Computed values

formula; method; remark; 200 °C forward rate constant per site at unit coverages, log10(k/s⁻¹); 300 °C forward rate constant per site at unit coverages, log10(k/s⁻¹); 400 °C forward rate constant per site at unit coverages, log10(k/s⁻¹); log10 kb (s⁻¹ per site, unit coverages) at 300 °C
the reaction Ru(MeCp)* + O* → Ru(cyclo[C(CH2)CHCHCHCH])* + OH* on Ru(0001); harmonic transition-state theory on optB88-vdW//rev-vdW-DF2; "the same calculation in rev-vdW-DF2 missed its lab check on barriers; no saddle was found on the path"; -2.8; 0.0; 2.0; 7.6